Computed values

Calculations on perovskite BaZrO3 with 1 Zn for Zr and 2 La for Ba in 8 formula units (lowest arrangement found, stress-free, space group P1) with r2SCAN+rVV10 (remark: not checked against measurements) yield a VBM O fraction of 0.75, a VBM Zn fraction of 0.21, a proportion of the conduction band edge derived from zirconium states of 0.84, a proportion of the conduction band edge derived from lanthanum states of 0.06 and a proportion of the conduction band edge derived from oxygen states of 0.06.